Simulation summary

When Bi(0001) on MgO(110) (rock salt structure) is calculated with r²SCAN+rVV10 (remark: this method failed a lab check: a work of adhesion's change between two substrates), the W_sep is 0.560 J m⁻², the W_ad (capped at 2γ_metal) is 0.556 J m⁻² and the contact angle θ is 38.1 °. Measurements on Bi on MgO find a work of adhesion of 0.052 J/m² (single crystal, (111) face, 873 K, liquid metal, from contact angle).

When TiAlN2(001) [rock salt (100)] grown on Mg(10-10) is calculated with r²SCAN+rVV10, the W_sep is 1.30 J m⁻², the shortest interfacial contact distance is 2.22 angstrom and the contact potential difference is -1.93 eV.

When the junction between LaSc0.5Al0.5O3 and SrSn0.75Hf0.25O3 on a (001) Ba0.5Pb0.5Zr0.5Ge0.5O3 substrate is calculated with a dielectric-dependent hybrid+SOC (remark: this method failed a lab check: barrier for electrons), the conduction band discontinuity ΔE_c (positive if higher in SrSn0.75Hf0.25O3) is -1.42 eV.

We ran r²SCAN+rVV10 with HSE06 band edges on Pt5Se4(001) deposited on Na2Te(111) (remark: this method failed a lab check: a barrier's change between two metals on one substrate) and found that its Φ_Bn is 1.67 eV and its Φ_Bp is 1.05 eV.

When ZnSb2O6(100) grown on TiO2(100) [P4_2/mnm] is calculated with r²SCAN+rVV10, the W_sep is 2.73 J m⁻², the shortest interfacial contact distance is 1.91 angstrom and the interface dipole is 0.617 eV.

We ran r²SCAN+rVV10 with HSE06 band edges on XeF4(10-2)/hexagonal MoS2(0001) and found that its valence band discontinuity ΔE_v (positive if higher in XeF4) is -4.02 eV and its conduction band discontinuity ΔE_c (positive if higher in XeF4) is -0.818 eV.

When MgAg(100) grown on NiSi(011) is calculated with r²SCAN+rVV10, the W_sep is 2.39 J m⁻², the shortest interfacial contact distance is 2.49 angstrom and the contact potential difference is -0.506 eV.

When ReSi3 on an amorphous Al2O3 substrate is calculated with r²SCAN with HSE06 band edges (remark: a learned potential made the glass; doubtful), the Φ_Bp is 4.18 eV.